Calculated properties

Bi₂YO₄I (#123); r2SCAN; crystallographic density Dx: 7.83 g/cm^3; cohesive energy per atom: 4.76 eV/atom
Co₂NaB₂ (#139); r2SCAN; crystallographic density Dx: 4.26 g/cm^3; energy relative to competing phases: 241 meV per atom; cohesive energy per atom: 4.57 eV/atom; electronic DOS g(EF): 0.38 per eV per atom
ZnNi2Co2O5 (R-3m); r2SCAN+U; crystallographic density Dx: 6.67 g/cm^3; energy relative to competing phases: 26 meV per atom
SnZr₂Rb₂S₆ (#162), no spin; r2SCAN; crystallographic density Dx: 3.49 g/cm^3; cohesive energy per atom: 4.61 eV/atom
CuNiSi (#194); r2SCAN; crystallographic density Dx: 7.44 g/cm^3; energy relative to competing phases: 48 meV per atom; cohesive energy per atom: 4.68 eV/atom; electronic DOS g(EF): 0.23 per eV per atom
Na2Li5O2Cl3 (I4/mmm); r2SCAN; crystallographic density Dx: 2.17 g/cm^3; energy relative to competing phases: 70 meV per atom; cohesive energy per atom: 3.59 eV/atom
RbSbBr₆ (#148); r2SCAN+rVV10; crystallographic density Dx: 4.38 g/cm^3; energy relative to competing phases: 18 meV per atom; cohesive energy per atom: 2.45 eV/atom
CrO(OH) (Pnma); r2SCAN+U; crystallographic density Dx: 4.32 g/cm^3; energy relative to competing phases: -11 meV per atom [expt.: density = 4.47 g/cm³ (bracewellite, single crystal)]